hexagonal elpasolite Cs2NaAlF6 (R-3m), at 300 K by r2SCAN → lattice heat conductivity 1.4 W/mK, isotopically pure κph 1.4 W/mK, κ_lat (grain size 100 nm) 1.1 W/mK, lattice thermal diffusivity 0.63 mm²/s, CV per unit volume 2.18 MJ/(m³ K), heat-capacity-weighted anharmonic phonon linewidth as a percentage of frequency 4.0
monoclinic O2ScSeY (P21/m) by r2SCAN → maximum polar-mode LO frequency ωLO 619 cm⁻¹
K2CdSn (Cmcm), at 300 K by r2SCAN → κph ∥ a 0.64 W/mK, lattice contribution to the b-axis thermal conductivity 0.72 W/mK, LTC along the c-axis 0.94 W/mK
triclinic FMnO4P (P-1) by r2SCAN+U → vibrational Helmholtz energy A_vib at 50 K 90 meV atom⁻¹, vibrational Helmholtz energy A_vib at 100 K 90 meV atom⁻¹, vibrational Helmholtz energy A_vib at 200 K 84 meV atom⁻¹, vibrational Helmholtz energy A_vib at 298 K 72 meV atom⁻¹, vibrational Helmholtz energy A_vib at 600 K 4 meV atom⁻¹, vibrational Helmholtz energy A_vib at 1000 K -137 meV atom⁻¹